[r²SCAN] SrCa7Mn7TiO24 (R3m): Curie temperature = 129 K, TMF = 253 K, bandwidth of spin-wave excitations = 56 meV, magnon stiffness = 317 meV Å², Aex = 0.90 pJ/m
[r²SCAN] SrIr3Zn2 (P6/mmm), Mössbauer signal from 193Ir nuclei: iridium quadrupole splitting Δ = -3.66 mm/s, iridium electric field gradient (Vzz) = -23.5 ×10²¹ V/m², Ir-site field-gradient asymmetry parameter = 0.26
[r²SCAN] CaYB (Cmcm): enthalpy of formation = -0.24 eV atom⁻¹
[r2SCAN + SOC] CsFe(SO4)2 (P-3): m_orb(Fe) for M ∥ [1 0.02 0.02] = 0.015 μB, m_orb(Fe) for M ∥ [0.48 1 0.10] = 0.015 μB
[r2SCAN with HSE06 band edges] Be5Te3Se2 (I-4m2), interstitial Te: trap level Et − Ev (2-/0) = 2.32 eV, trap depth Ec − Et (2-/0) = 0.34 eV
[HSE] skutterudite IrAs3, substitutional oxygen impurity at the arsenic site (O_As): trap level Et − Ev (-/0) = 0.06 eV, trap depth Ec − Et (-/0) = 0.70 eV
[r2SCAN+rVV10] Pb(111)/HfGeO4(001): interfacial distance = 2.93 Å
[r2SCAN with HSE06 band edges] BiGaTeO6 (P312), Cr on Ga's site, in the growth that favours it most (remark: further charges may be stable): defect formation energy at mid-gap = -0.01 eV
[r²SCAN] Y2Ni3PtSi4 (P-4m2): platinum electric field gradient (Vzz) = -11.3 ×10²¹ V/m², Pt-site field-gradient asymmetry parameter = 0.00
[r²SCAN] VNi9Ga2 (P4/mmm): bandwidth of spin-wave excitations = 311 meV, magnon stiffness = 386 meV Å², Aex = 1.0 pJ/m
[r2SCAN+rVV10] Tl2NpS2Cl2 (C2/m): max. atomic-sphere spin moment ms = 2.88 μB
[r2SCAN with HSE06 band edges] Ca2Ti3O8 (C2/m), calcium self-interstitial (Ca_i), growth conditions most conducive to defect formation (remark: further charges may be stable): formation energy (charge +1, Fermi level at VBM) = -1.38 eV
[r2SCAN + SOC] FeCoSi2 (Cm): m_orb(Fe) for M ∥ [1 0 0.82] = 0.010 μB, m_orb(Co) for M ∥ [1 0 0.82] = 0.017 μB, μ_orb of Fe (spins ∥ b) = 0.011 μB
[r2SCAN + SOC] HfCrFe (Imma): magnetic anisotropy constant K = 2.77 MJ/m³, magnetocrystalline anisotropy energy = 0.39 meV per magnetic atom, anisotropy field = 15 T, magnetic hardness parameter κ = 4.08, upper limit of the energy product = 42 kJ/m³
[r2SCAN with HSE06 band edges] Ca2Zr3O8 (C2/m), substitutional vanadium impurity at the zirconium site, lattice site 4h, frac. coords 0 0.26 0.5, in the growth limit where the defect forms most readily: defect formation energy at mid-gap = 0.12 eV
[r²SCAN] NaCuC2 (P4/mmm), at 300 kelvin: lattice thermal conductivity κL of an individual 100 nm crystallite along the a axis = 2.1 W/m-K, intragrain lattice thermal conductivity along b for a grain size of 100 nm = 2.1 W/m-K, lattice contribution to the thermal conductivity along c within one grain of size 100 nm = 35 W/m-K
[r²SCAN] Nb2AuGa3 (P63/mmc): gold electric field gradient (Vzz) = 6.37 ×10²¹ V/m², Au-site field-gradient asymmetry parameter = 0.00
[r²SCAN] La2AuGe3 (C2/m), 197Au Mössbauer spectrum: gold quadrupole splitting Δ = 1.05 mm/s, gold electric field gradient (Vzz) = 9.86 ×10²¹ V/m², Au-site field-gradient asymmetry parameter = 0.15
[r²SCAN] Ti2Fe2RhIrAl2 (P-4m2): iridium electric field gradient (Vzz) = -0.80 ×10²¹ V/m², Ir-site field-gradient asymmetry parameter = 0.00, magnitude of the Ir quadrupole coupling constant = 15.9 MHz, highest Ir NQR frequency = 7.93 MHz
[r²SCAN] 3R-AgScO2, neutral scandium vacancy (V_Sc), Sc-rich (remark: ends as Ag on Sc's site beside a vacancy of Ag): defect formation energy = 11.63 eV
[r²SCAN] Ca2Pd3AgSn4 (P-4m2): K/μ = 6.63
[r2SCAN + SOC] NiRh2Cu (Pmm2): μ_orb of Cu (spins ∥ b) = 0.004 μB
[HSE] CsRb2NpBr8 (P2/m): calculated energy band gap = 1.23 eV
[HSE06 + SOC] SiAs4Te7 (P-3m1): undoped conductivity σ divided by scattering time τ at 300 K = 0.13 ×10¹⁸ per Ω m s, undoped conductivity σ divided by scattering time τ at 600 K = 2.1 ×10¹⁸ per Ω m s, undoped conductivity σ divided by scattering time τ at 900 K = 6.5 ×10¹⁸ per Ω m s
[r²SCAN] VNi5Ga4 (P4/mmm): Curie temperature = 131 K
[r²SCAN] Sr6ON2F3 (C2/m): volume = 19.4 Å³ per atom
[r²SCAN] SrNiN (P42/mmc): closest Ni–N contact distance = 1.80 Å, closest Sr–N contact distance = 2.64 Å
[r2SCAN+U] FeGa2(PO4)3 (C2), at 300 K: frequency ω at which the normalized cumulative κL of 100 nm grains reaches 90% = 145 1/cm
[r2SCAN + SOC] CdZn4S5 (P3m1), holes: thermopower at 600 K for a doping level of 1e+18 cm⁻³ = 589 μV/K, thermopower at 600 K for a doping level of 1e+19 cm⁻³ = 391 μV/K, thermopower at 600 K for a doping level of 1e+20 cm⁻³ = 196 μV/K, thermopower at 600 K for a doping level of 1e+21 cm⁻³ = 69 μV/K
[r²SCAN] YZrCo2Zn (Imm2): TN = 168 K, max. magnon speed = 25 km/s, lowest spin-wave speed c_min = 17 km/s
[vdW-DF3-opt2] bcc Li: effective isotropic shear modulus μ = 4.40 GPa, aggregate Young's modulus = 12.0 GPa, Poisson's ratio of a randomly oriented polycrystal = 0.358, C11 = 15.0 GPa, C12 = 13.6 GPa, C13 = 13.6 GPa; vs experiment: shear modulus = 4.24 GPa (bcc, 298 K), Young's modulus = 11.7 GPa (bcc), Poisson's ratio = 0.36 (bcc), C11 = 13.5 GPa (bcc, 298 K), C12 = 11.4 GPa (single crystal, 298 K, adiabatic)
[r2SCAN+rVV10] monolayer MoSi2N4 stacked on monolayer GeS: dipole-induced potential step at the interface = -0.212 eV